First-principles data

Within PET-OMAD-S (machine-learned potential), a V_Ca^0 center (6-fold site) in Zn2Ca2As3 (P-1, triclinic) (28-atom cell, from the pure elements) is found to have a ΔEf of 3.54 eV.

The (11-20) surface of NiTeS2 (R-3m) (5.1 Å film) was studied in PBEsol+DMFT, where its maximum long-time d-shell magnetic moment in the paramagnetic phase equals 0.240 μ_B, its highest instantaneous on-site magnetic moment of the d electrons equals 1.120 μ_B and its quasiparticle mass enhancement 1/Z equals 1.343.

Within DFT (PBEsol), a sheet of Ac2SnAt2 is found to have an electron affinity of 4.04 eV.

Within DFT (PBEsol), Sn4S5(001) (I4/m, tetragonal) (11.1 Å film) is found to have a DOS near EF (about ±0.2 eV) of 0.457 states/eV per atom.

Within HSE06+D3(BJ), a V_Se^0 center (site 1 of 5) in SnZr4Se5Te5 (P3m1, trigonal) (45-atom cell, from the pure elements) (remark: doubtful: it includes the strain energy of another functional's geometry) is found to have a ΔEf of 4.09 eV.

Within rVV10, CuSbSnS4 (Imma, orthorhombic) is found to have a DOS near EF (about ±0.4 eV) of 0.257 states/eV per atom.

A V_Sc^0 center (next to 1 As, 2 Se and 3 Te) in ordered Sc3AsTe1.5Se0.5 (C2/m, monoclinic) (36-atom cell, from the pure elements) was studied in DFT (PBEsol), where its ΔEf equals 1.38 eV.

BaMg2P2O8 (P-3) was studied in DFT (PBEsol) (remark: without LO-TO splitting), where its maximum zone-center phonon frequency (no LO-TO splitting) equals 1164 cm⁻¹.

Within r2SCAN meta-GGA, an Al_Ga center (site 3 of 3) in Ga4Zn3Ca2Si (C222, orthorhombic) (1 in 12) is found to have a lattice parameter a of 5.825 Å, a b-axis lattice constant of 5.828 Å, a c-axis lattice parameter of 11.00 Å, a ⟨d⟩ from the doped site to its 5 NNs of 2.544 Å and a lattice volume change on a per-atom basis of 0.325 %.

RhTa8(100) (I4/mmm, tetragonal) (9.7 Å film) was studied in r2SCAN+SOC, where its DOS near EF (about ±0.2 eV) equals 0.941 states/eV per atom.

A freestanding sheet of MnCrSe4 (P2/m, monoclinic) (2 layers) was studied in optPBE-vdW, where its energy of cleavage equals 0.42 J/m2.

Within HSE06 hybrid DFT, Cu3SrBa2As3 (R32, rhombohedral) is found to have a polycrystalline shear wave velocity of 2.531 km s⁻¹ and a ΘD (elastic) of 287.3 K.